Calculated properties

Formula; Space group; Functional; Remark; E_ads(dissociated CH4, adjacent fragments, RPBE) [eV]
(11-20) Ba5V5O14 surface; P-3m1; RPBE; on (11−20), C next to Ba and V, H to O; 0.10
(110) MgTiPt2 surface; Fm-3m; RPBE; on (110), C next to Ti, H to Pt; 0.59